Calculated properties

We ran r2SCAN meta-GGA on Mn2SiSe4 (Pnma) and found that its largest local spin moment inside an integration sphere is 4.41 μB, its mean spin-splitting energy over the uppermost 1 eV of the occupied bands is 0.015 eV, its average spin splitting in the lowest 1 eV of unoccupied states is 0.015 eV and its relative energy of the lowest-lying non-altermagnetic spin structure (lowest altermagnet taken as zero) is 4.5 meV per magnetic atom.